Calculated properties

Crystal  Case  Functional  Remark  Intramolecular Cl–Si bond length of the adsorbed species [angstrom]
SiCl4 adsorbed on Si-terminated NiSi2(111) precovered with 5.2 CH2CHCH2 per nm²  1.15 nm² cell  rev-vdW-DF2  the surface itself rearranges; the layer has a lower arrangement that the search missed; the search may have missed a lower arrangement of the layer  2.04